Calculated properties

the gas-phase dissociation Sn(hmds)(OH)⁺ → Sn(hmds) + OH⁺, hmds: bis(trimethylsilyl)amido | ωB97M-V//ωB97X-D3(BJ) (remark: not checked against measurements) | dissociation energy at 0 K 9.18 eV
gas-phase dissociation La(NMe2)2(OH)⁻ → La(NMe2)2 + OH⁻ | ωB97M-V//ωB97X-D3(BJ) (remark: not checked against measurements) | dissociation energy at 0 K 3.82 eV
gas-phase dissociation Sc(tBu)Cl2⁻ → ScCl2 + tBu⁻ | ωB97M-V//ωB97X-D3(BJ) (remark: not checked against measurements; unsure, as CCSD(T) disagrees) | dissociation energy at 0 K 3.94 eV
the gas-phase dissociation Cr(CO)4(NMe3)⁺ → Cr(CO)3(NMe3)⁺ + CO | ωB97M-V//ωB97X-D3(BJ) (remark: not checked against measurements; far from the other functionals; the double hybrid and the other functionals disagree; a ground state's spin is unsure) | dissociation energy at 0 K 0.53 eV
gas-phase dissociation Sn(OH)(iPr-amd)⁺ → Sn(OH)⁺ + iPr-amd, iPr-amd: N,N'-diisopropylacetamidinato | ωB97M-V//ωB97X-D3(BJ) (remark: not checked against measurements) | dissociation energy at 0 K 2.99 eV
gas-phase dissociation LaH(tBu)2⁻ (rearranged) → LaH(tBu)⁻ + tBu | ωB97M-V//ωB97X-D3(BJ) (remark: not checked against measurements) | dissociation energy at 0 K 2.24 eV
gas-phase dissociation LaCp2H⁺ (rearranged) → LaCp2 + H⁺ | ωB97M-V//ωB97X-D3(BJ) (remark: not checked against measurements) | dissociation energy at 0 K 9.89 eV
the gas-phase dissociation Sb(OH)(OiPr)2⁻ → Sb(OH)(OiPr) + OiPr⁻ | ωB97M-V//ωB97X-D3(BJ) (remark: not checked against measurements) | dissociation energy at 0 K 2.01 eV
the gas-phase dissociation W(CO)4(thf)⁺ → W(CO)3(thf) + CO⁺, thf: tetrahydrofuran | ωB97M-V//ωB97X-D3(BJ) (remark: not checked against measurements; far from the other functionals) | dissociation energy at 0 K 9.21 eV
gas-phase dissociation InMe(NMe2)⁺ → InMe + NMe2⁺ (rearranged) | ωB97M-V//ωB97X-D3(BJ) (remark: not checked against measurements) | dissociation energy at 0 K 0.68 eV
gas-phase dissociation SiEt(NMe2)3⁺ → SiEt(NMe2)2 + NMe2⁺ (rearranged) | ωB97M-V//ωB97X-D3(BJ) (remark: not checked against measurements) | dissociation energy at 0 K 2.76 eV
the gas-phase dissociation SnF(hmds)⁺ → SnF + hmds⁺ (rearranged), hmds: bis(trimethylsilyl)amido | ωB97M-V//ωB97X-D3(BJ) (remark: not checked against measurements) | dissociation energy at 0 K 1.06 eV
the gas-phase dissociation Y(vinyl)3⁺ (rearranged) → Y(vinyl)2⁺ + C2H3 | ωB97M-V//ωB97X-D3(BJ) (remark: not checked against measurements) | dissociation energy at 0 K 3.66 eV
gas-phase dissociation WF6(thf)⁺ (in loosely held pieces) → WF6⁺ + THF, thf: tetrahydrofuran | ωB97M-V//ωB97X-D3(BJ) (remark: not checked against measurements) | dissociation energy at 0 K 4.80 eV
the gas-phase dissociation NbCl4(OSiMe3)⁻ → NbCl3(OSiMe3) + Cl⁻ | ωB97M-V//ωB97X-D3(BJ) (remark: not checked against measurements) | dissociation energy at 0 K 2.49 eV
gas-phase dissociation Hdmap⁺ → CH3CH(CH2)OH + NMe2⁺ (rearranged), parent molecule: 1-dimethylamino-2-propanol | ωB97M-V//ωB97X-D3(BJ) (remark: not checked against measurements) | dissociation energy at 0 K 1.66 eV
gas-phase dissociation WO2(OtBu)2⁺ → WO(OtBu)2⁺ + O | ωB97M-V//ωB97X-D3(BJ) (remark: not checked against measurements) | dissociation energy at 0 K 4.11 eV
gas-phase dissociation MoCl5(hmds)⁻ → MoCl4(hmds)⁻ + Cl, hmds: bis(trimethylsilyl)amido | ωB97M-V//ωB97X-D3(BJ) (remark: not checked against measurements; far from the other functionals) | dissociation energy at 0 K 1.51 eV
gas-phase dissociation Co(SiH3)(CO)3⁺ (rearranged) → Co(SiH3)(CO)2⁺ (rearranged) + CO | ωB97M-V//ωB97X-D3(BJ) (remark: not checked against measurements; unsure, as CCSD(T) disagrees; the double hybrid and the other functionals disagree) | dissociation energy at 0 K 1.03 eV
PF3⁻ loss from Cr(CO)4(PF3)⁻ to form Cr(CO)4 in the gas phase | ωB97M-V//ωB97X-D3(BJ) (remark: not checked against measurements) | dissociation energy at 0 K 4.01 eV
the gas-phase dissociation MnCp(CO)(PH3)⁺ → MnCp(PH3)⁺ + CO | ωB97M-V//ωB97X-D3(BJ) (remark: not checked against measurements; a ground state's spin is unsure) | dissociation energy at 0 K 0.32 eV
gas-phase dissociation AlCl2(hmds)⁻ → AlCl(hmds)⁻ + Cl, hmds: bis(trimethylsilyl)amido | ωB97M-V//ωB97X-D3(BJ) (remark: not checked against measurements) | dissociation energy at 0 K 3.95 eV